## bilayer of GaSe-type In2SeTe (Se-In-In-Te from the bottom) sliding from AbbA BccB to AbbA CaaC stacking, stacking listed bottom to top, anions in uppercase
optB86b-vdW results
remark: not checked against measurements
fixed lattice constant (a = a_monolayer): 4.169 Å
change in the potential step ΔV = V(vacuum above) − V(vacuum below): 35.3 mV
switchable 2D polarization (half the absolute change in out-of-plane dipole moment per unit area): 0.156 pC/m

## single quintuple layer of Ga2S2Se in the α-In2Se3 type with S-Ga-S-Ga-Se atomic sheets from the bottom, optimized from a polar initial structure, lower metal tetrahedrally and upper metal octahedrally coordinated
DFT (r2SCAN) results
remark: not checked against measurements
lattice parameter: 3.676 Å
out-of-plane distance Δz between the two surface atomic planes: 5.99 Å
middle anion height relative to the mean metal height, up positive: 0.337 Å
vertical electric polarisation P_2D (upwards taken as positive): -11.21 pC/m
electrostatic potential jump across the slab, top minus bottom vacuum: -1.266 V

## In2S3 bilayer of the α-In2Se3 type, fourfold faces on the outside, going from AbBcA BaCcB to AbBcA CbAaC stacking by sliding, biaxial strain ε = -2%, site order: bottom to top, uppercase = anion
rev-vdW-DF2 results
remark: not checked against measurements; a layer's own planes slip at some shifts, so it may keep its form only by symmetry
lattice constant (fixed at the monolayer value under this strain): 3.813 Å
change in the potential step ΔV = V(vacuum above) − V(vacuum below): -26.4 mV
switchable 2D polarization (half the absolute change in out-of-plane dipole moment per unit area): 0.117 pC/m
interlayer shear strength: 366 MPa

## antiparallel bilayer of CdI2-type ZnBr2 on PtSe2 sliding from AbC AcB to AbC BaC stacking, stacking sequence read from the bottom up, capital letters denote anions, lattice-matched by strain
rev-vdW-DF2 results
remark: not checked against measurements
lattice parameter: 3.725 Å
change in the potential step ΔV = V(vacuum above) − V(vacuum below): -98.5 mV
switchable 2D polarization (half the absolute change in out-of-plane dipole moment per unit area): 0.436 pC/m

## antiparallel bilayer of GaSe-type GaTe sliding from AbbA BaaB to AbbA CbbC stacking, stacking listed bottom to top, anions in uppercase
r²SCAN+rVV10 results
fixed lattice constant (a = a_monolayer): 4.064 Å

## PtSSe on PtS2 with the S plane at the interface (S-Pt-Se upward), sliding from AbC AbC to AbC BcA stacking, stacking sequence read from the bottom up, capital letters denote anions, lattice-matched by strain
rev-vdW-DF2 results
remark: not checked against measurements
lattice parameter: 3.585 Å
change in the potential step ΔV = V(vacuum above) − V(vacuum below): 20.1 mV
switchable 2D polarization (half the absolute change in out-of-plane dipole moment per unit area): 0.089 pC/m

## 3-layer stack of α-In2Se3 (fourfold side down) in AbBcA CaAbC BcCaB stacking, stacking listed bottom to top, anions in uppercase
rev-vdW-DF2 results
remark: not checked against measurements
fixed lattice constant (a = a_monolayer): 4.057 Å

## AlInS3 quintuple layer of α-In2Se3 type (S-In-S-Al-S from the top), optimized from a polar initial structure, lower metal tetrahedrally and upper metal octahedrally coordinated
r²SCAN+rVV10 results
remark: another form is lower than the polar one
lattice parameter: 3.739 Å

## CuSbP2S6 monolayer, CuInP2S6 structure type, polar-start relaxation, P pointing up
r²SCAN+rVV10 results
remark: another form is lower than the polar one
lattice parameter: 6.208 Å

## parallel MoSi2N4 bilayer sliding from AbBcBbA BcCaCcB to AbBcBbA CaAbAaC stacking, under 1 GPa of vertical compressive stress, atomic planes lettered upward, capitals mark anions
optB86b-vdW results
remark: not checked against measurements
fixed lattice constant (a = a_monolayer): 2.903 Å
change in the potential step ΔV = V(vacuum above) − V(vacuum below): -340.5 mV
switchable 2D polarization (half the absolute change in out-of-plane dipole moment per unit area): 1.507 pC/m
interlayer shear strength: 620 MPa
monolayer C11^2D: 539.1 N/m
monolayer C12^2D: 155.6 N/m